Calculated properties

[TM] Au3Cu [Pm-3m], Cd substituting for Au, 1 in 24 (remark: doubtful: it includes the strain energy of another functional's geometry): ΔE_sub = -0.3 eV